DFT results

Calculations on the reaction O-H* + Ru(PhEt)(Et-chd) → O-Ru(Et-chd)(PhEt·H)* (Ru(PhEt)(Et-chd) = (1-ethyl-1,4-cyclohexadiene)(ethylbenzene)ruthenium) on a-InGaZnO4 (6.9 OH/nm²) (lateral cell area: 1.16 nm²) with optB88-vdW//r2SCAN+rVV10 (remark: not checked against measurements; one patch of a glass that a learned potential made; the slab has a lower form) yield a reaction energy with the products still adsorbed, referenced to the separated reactants of -0.77 eV.
Calculations on the reaction O-H* + Ru(tmm)(CO)3 → O-Ru(CO)3(tmm·H)* (Ru(tmm)(CO)3 = tricarbonyl(trimethylenemethane)ruthenium) at a full inhibitor layer of benzoic acid (bound by PhCOOH + OH* → C7H5O2* + H2O; 3.4 per nm²) on a-SiO2 (4.1 OH/nm²) (1.45 nm² periodic slab, gas held at 10 Pa) with transition-state theory on HSE06-D3(BJ)//r2SCAN+rVV10 (remark: not checked against measurements; from a constrained structure, not a true saddle; one patch of a glass that a learned potential made; other bonds change too; the final products' energy is unknown; the slab has a lower form; with estimated vibrations) yield a log10(net TOF / s⁻¹) at 150 °C, without competing reactions of -35.9, a log10(net TOF / s⁻¹) at 250 °C, without competing reactions of -29.4 and a log10(net TOF / s⁻¹) at 350 °C, without competing reactions of -24.9.
Calculations on the reaction [C2H3O2]* + MoO2(acac)2 → acac* + [C2H3O2]MoO2(acac)* (MoO2(acac)2 = bis(acetylacetonato)dioxomolybdenum) at a full inhibitor layer of acetic acid (bound by AcOH → C2H3O2* + ½ H2; 7.4 per nm²), less one molecule per cell, on bare W(110) (1.48 nm² cell) with rev-vdW-DF2//r2SCAN+rVV10 (remark: not checked against measurements; from a constrained structure, not a true saddle; its electronic state is in doubt) yield a transition-state energy relative to the separated reactants of 6.15 eV and an activation barrier relative to the adsorbed state of 6.78 eV.
Calculations on the reaction O-H* + HfCp(OMe)3 → O-Hf(C5H5)(OMe)2* + MeOH (HfCp(OMe)3 = (cyclopentadienyl)trimethoxohafnium) at a full inhibitor layer of (dimethylamino)trimethylsilane (bound by SiMe3(NMe2) + H* → SiC3H9* + C2H7N; 2.5 per nm²) on a-HfO2 (6.7 OH/nm²) (1.19 nm² periodic slab, gas held at 10 Pa) with transition-state theory on rev-vdW-DF2//r2SCAN+rVV10 (remark: not checked against measurements; one patch of a glass that a learned potential made; with estimated vibrations) yield a log10(net TOF / s⁻¹) at 150 °C, without competing reactions of -13.7, a log10(net TOF / s⁻¹) at 250 °C, without competing reactions of -12.5 and a log10(net TOF / s⁻¹) at 350 °C, without competing reactions of -11.7.